Computed values

| Formula | Symmetry | Case | Functional | Remark | Computed electronic band gap [eV] |
|---|---|---|---|---|---|
| calcium bismuth niobium oxide Ca2BiNbO6 | P4/mmm, No. 123 | at the lattice parameters of Sr2BiNbO6 | DFT (PBEsol) | - | 0.0 |
| cobalt oxide Co3O4 | Fd-3m, No. 227 | ε_biax = +4.5% in the (001) plane, all other strains zero | DFT (PBE) | doubtful | 0.0 |